Calculated properties

Formula & Symmetry & Theory & Calculated minimum direct band gap [eV] \\
\hline
ordered In$_{0.75}$Ga$_{0.25}$Se$_{0.75}$S$_{0.25}$ & Pm & PBE+D3(BJ) & 0.390 \\